SiO$_2$ on strained Si$_{0.75}$Ge$_{0.25}$(110), lattice-matched in-plane to Si, Si dangling bond (backed by three Si, a centre of the Pb family) with N in place of the Si near the interface, within Si$_{0.75}$Ge$_{0.25}$, 1.0 Å from interface no. 1; r2SCAN (remark: one site in one model; shallow levels aren't counted); sole stable charge state within the Si$_{0.75}$Ge$_{0.25}$ band gap 0.00 e